DFT results

Q: What does r2SCAN+rVV10//rev-vdW-DF2 give for Co(PF3)2 on the Si-terminated (111) surface of CoSi2 (remark: the same calculation in rev-vdW-DF2 missed its lab check)?
A: The formation energy (against Co(s), HF(g), PH3(g) and H2(g)) is -5.84 eV.

Task: estimate the DFT-HSE06 result for a peroxide-type STH defect (q = +2) in a-InGaZnO4 (3 K/ps quench) (within a few Å of an O site at EV, initially d(O–Ga) = 1.80 Å and d(O–Zn) = 1.91, 1.98 Å, EF = EC, vs. pristine film) (remark: a learned potential made the glass; not checked against measurements, and a related check on crystals missed; one site in one model).
Answer: formation energy (charge +2) 3.75 eV